compound; symmetry; case; method; remark; highest zone-center phonon [cm⁻¹]
WMoS₄; P6̄m2; +1.5% uniaxial strain parallel to [0001]; PET-OMAD-S+D3(BJ) (machine-learned potential); without LO-TO splitting; 467
SnSiGe₂; P3m1; +1.2% uniaxial strain parallel to [112̄0]; PET-MAD-S 1.6+D3(BJ) (machine-learned potential); without LO-TO splitting; 388